DFT results

1. Ca2Sc2Sb2P (I4/mmm): MS-PBEl density of electronic states g(E) within roughly 0.4 eV on either side of the Fermi level 0.650 states/eV per atom